First-principles data

When CaAgTeF [P4/nmm] (-1% uniaxial strain along [001]) is calculated with HSE, the mean transverse strain is 0.308 %.
When KNbSe₂ [P6₃/mmc, hexagonal] is calculated with MACE-MPA-0 (machine-learned potential), the bulk modulus is 69 GPa.
We ran vdW-DF on Ti₂Rh₃ [Immm, orthorhombic] and found that its density of states within about 0.2 eV of the Fermi level is 0.702 states/eV per atom.
When C6H6S6 [P21/c] (at 4.5 GPa) is calculated with HISS, the calculated smallest direct gap is 3.771 eV.
When Ba₂PbTeO₆ [C2/m, monoclinic] is calculated with LAK (remark: doubtful), the mean electron effective mass is 0.45 m_e.
We ran r²SCAN on TiAlCr₂N₄ [Pmm2, orthorhombic] (at 4.5 GPa) and found that its density of states within about 0.2 eV of the Fermi level is 0.156 states/eV per atom, its spin polarisation near the Fermi level is -61.97 % and its largest spin moment on one atom is 2.683 μB.
When HfO₂ [Pbcn, orthorhombic] (+1.5% uniaxial strain along [001]) is calculated with evGW@r²SCAN, the calculated band gap is 7.19 eV. As measured, unstrained HfO2 (phase not stated) has a band gap of 5.55 eV.
When Ca₃Se₂S [Pm, monoclinic] is calculated with r²SCAN, the density is 2.931 g/cm³, the mean distance to the nearest neighbour is 2.820 Å, the lattice constant a is 8.899 Å, the lattice constant b is 4.463 Å, the lattice constant c is 9.242 Å and the β of the conventional cell is 106.7 °.